Calculated properties

Calculations on Fe2CoPd [Pmmm] with DFT-PBEsol yield a V/N of 12.1 Å³/atom.

With DFT-PBEsol, we obtain for SrAl2HfO6 [Imm2] (-4.5% uniaxial strain along [100]) a calculated direct band gap of 4.034 eV.